Computed values

formula, symmetry, method, ΔEf [eV atom⁻¹]
Ag-In compound Ag3In, C2/m, PET-OMat-S (machine-learned potential), -0.02